Crystal	Symmetry	System	Theory	Remark	Result
W(110)/monoclinic HfO2(010)/W(110) stack	-	O atom (bonded to 3 Hf at 2.07 to 2.16 Å; 4.0 Å from the defect's centre; 4.4 Å into the monoclinic HfO2(010) from the electrode's outer plane) at C on O's site (1.4 Å outside the electrode's outer plane) in a stack	r2SCAN ΔSCF	atoms' shifts narrowly missed their lab check; one small model of the interface; atoms move off their sites; the oxide's binding energies are probably too high	O 1s BE (vs. EF, calibrated to one measured line) 530.84 eV
ZrSi2	Cmcm	C49 structure, axes c < a < b, in shear on (010) along [100], other stresses relaxed	PBEsol	not checked against measurements	engineering shear strain at peak shear stress 18.5 %
anatase TiO2	I41/amd	Fe migration by the interstitial mechanism, path: the lowest for long-range travel, charge +3	HSE06	the supercell may bias an open shell's anisotropy; not checked against measurements	slope of migration energy vs. tensile biaxial strain in the (001) plane 46 meV/%; smallest signed change in migration barrier per unit tensile strain over all orientations, uniaxial stress along [100] -53 meV/%; max. dE_m/dε over orientations (uniaxial stress ∥ [100], tensile ε > 0) 89 meV/%
HF-mediated Si–O bond scission in the SiO2 model cluster SiF3-OSi(OH)F2 in water	-	microsolvated by 3 extra waters, 1 mol/L etchant, associative route	ωB97M-V/SMD//B3LYP-D4	this method missed its lab check	Gibbs energy ΔG of the post-reactive complex relative to the reactants at infinite separation (25 °C) -2.0 kJ/mol
hexagonal La2O3	P-3m1	O_{i}–Ge_{La} pair, charge +2, spin 1/2, about C1 symmetry, nucleus: La with 8 O at 2.31 to 3.20 Å, 2.58 Å from the atom with the most spin	PBEsol on HSE06 geometries	the isotropic part lacks core polarization	¹³⁹La Fermi contact hyperfine coupling -9.39 MHz; axial component T of the ¹³⁹La A-tensor (A∥ = a_iso + 2T) 2.11 MHz
GeO2 in the amorphous state	-	one H2 molecule, at one cell's bottleneck, in a ring of 9 Ge and 9 O atoms, centred 2 Å from the nearest atom of the undisturbed glass, closest contact H to O 2.09 Å	r2SCAN+rVV10	a learned potential made the glass	hop distance over the barrier 3.6 angstrom; largest net atomic displacement in the glass network on barrier crossing 0.3 angstrom; single-jump Ea from the less stable side (coarser settings) 0.24 eV; barrier height of that single hop above the lower of its two minima, at coarser numerical settings 0.45 eV
(110) face of GaAs with no preadsorbed species	-	etch step (*As)2(*AsH)GaCl → the surface without it + GaCl(g) (GaCl leaving; once the site has reacted with 1 HCl), periodic slab with a lateral area of 1.35 nm²	r2SCAN+rVV10	a structure isn't fully relaxed; it's only for a move to another site; the saddle may be that of another motion; so low a frequency is only rough	lower limit for the imaginary reaction-coordinate frequency of the activated complex 131 cm⁻¹
the aqueous equilibrium [Pt(C2H4NO2)(H2O)2]⁺ ⇌ [Pt(C2H4NO2)(OH)(H2O)] + H⁺	-	ligand, in any protonation state: glycinate	ωB97M-V/SMD//B3LYP-D4 with no outer waters and a literature proton hydration energy	this method missed its lab check; the method's mean absolute error on like measurements is 4.1 log units	pK_a at 25 °C 2.2; standard reaction Gibbs energy at 25 °C 12.4 kJ/mol